{"compound": "CuAgIn2S4", "space_group": "P-4m2", "system": "2/2 superlattice", "method": "LDA", "E_f [eV/atom]": -0.57}
{"compound": "WSTe", "system": "2D form, two monolayers stacked with a 180° twist, sulfur above tungsten", "method": "r²SCAN", "remark": "doubtful", "E_vac − E_VBM [eV]": 3.10}